HSE06 hybrid DFT run on Zr0.75Nb0.25O2 (P21/c), random alloy finished: calculated band gap = 1.47 eV